YPtAl (Pnma, No. 62)
functional: r²SCAN
atomic volume: 20 Å^3/atom

NbRh (P4/mmm)
functional: r²SCAN
net magnetic moment μ: 0.0 Bohr magnetons per atom

RbLiO (100) surface (Cmce, No. 64)
functional: DD-RSH-CAM, with the vacuum from r²SCAN+rVV10
ionisation energy of the most stable surface (DD-RSH-CAM): 3.17 eV
DD-RSH-CAM electron affinity: -2.59 eV

B2 PdBe (Pm-3m), (110) surface, sites: 1
functional: RPA, on RPBE's structures
hydrogen adsorption energy in the random phase approximation: -0.45 eV